The complex formed by carbon on the oxygen site and germanium on the silicon site in alpha-quartz SiO2 (charge -1, C1 symmetry) was studied in HSE06 at r2SCAN's lattice, where its C–Si bond length at the defect equals 1.763 Å. Within PBEsol at r2SCAN's lattice, the complex formed by carbon on the nitrogen site and the nitrogen vacancy in β-Si3N4 (charge +2, C1 but nearly Cs symmetry) (remark: the structure may be metastable in r2SCAN) is found to have a length of the shortest C–Si bond at the defect center of 1.692 Å.